Computed values

- cubic diamond (carbon), Be–O complex (Be$_{C}$–O$_{C}$), charge +1, spin 1/2, about Cs symmetry, nucleus: C with 4 C at 1.53 to 1.55 Å, 2.42 Å from the atom with the most spin: r²SCAN on HSE06 geometries (remark: in a test radical the isotropic part was over 25% off the all-electron value) A$_{iso}$(¹³C) 16.1 MHz, ¹³C anisotropic hyperfine parameter b (A∥ = a + 2b) 4.76 MHz